Simulation summary

When Ca1 O6 Pb1 Ti2 (space group P4/mmm) is calculated with GGA-PBE (remark: doubtful), the electron band mass is 0.64 m_e.
We ran WC on InGa3Al2P6 (space group Pm) (remark: doubtful) and found that its electron band mass is 0.30 m_e.
We ran LDA on a sheet of Bi4S3Te3 and found that its electron band mass is 0.11 m_e.
When 2H-WTe₂ is calculated with optB88-vdW, the electron band mass is 0.47 m_e.
We ran GLLB-SC on SnPb2SeTe2 (space group Imm2) (remark: doubtful) and found that its electron band mass is 0.27 m_e.
When α-Zn₃V₂O₈ (+2.4% equibiaxial strain in (100), other strain components zero) is calculated with r²SCAN (remark: doubtful), the electron band mass is 3.23 m_e.
We ran WC on Mg3Zn3S4Se2 (space group Cm) (remark: doubtful: it relaxed to a cell whose proportions differ from the given one's by over 8%) and found that its electron band mass is 0.29 m_e.
When tetragonal WO₃ (space group P4/nmm) (under biaxial strain of -3% in the (001) plane) is calculated with LDA (remark: doubtful), the electron band mass is 0.24 m_e. Measurements on unstrained WO3 (P21/c) find an electron mass of 0.9 m_e (298 K, approximate value).
When 33R-SiC (+1.5% strain applied along the [112̄0] axis) is calculated with r²SCAN, the electron band mass is 0.47 m_e. In experiments on unstrained SiC (phase not stated), the electron mass is 0.6 m_e (mean value).
We ran PBEsol+D3(BJ) on GeSi2O6 (space group C222) (+0.8% biaxial strain in the (010) plane) and found that its electron band mass is 0.58 m_e.
We ran PW91 on ilmenite-type MnNiO₃ (+1.5% strain applied along the [11̄00] axis) (remark: not the ground state; doubtful) and found that its electron band mass is 2.30 m_e.
We ran LDA on SnCdO2 (space group P4/nmm) and found that its electron band mass is 0.45 m_e.
When Al1 Nb1 O4 (space group P4̄m2) is calculated with LDA (remark: doubtful), the electron band mass is 0.69 m_e.
We ran GGA-PBEsol on S2 Zr1 (space group P2₁/c) (under biaxial strain of +2.4% in the (001) plane) and found that its electron band mass is 0.68 m_e.
We ran r²SCAN on Ba1 Ca1 F4 (space group P4/mmm) (under biaxial strain of +2% in the (001) plane) and found that its electron band mass is 0.65 m_e.
We ran SCAN on cubic CsPbCl3 (space group Pm-3m) and found that its electron band mass is 0.27 m_e.